Simulation summary

With r²SCAN, we obtain for Cu2NiSnS4 [C2] a log moment slope with log volume of 0.58 and a hydrostatic bulk modulus of 75.9 GPa.
Calculations on CoTe2O5 [Pnma] with r²SCAN+U yield an electron mass (along b) of 1.1 m_e, an electron mass (along a) of 1.1 m_e and an electron mass (along c) of 21 m_e.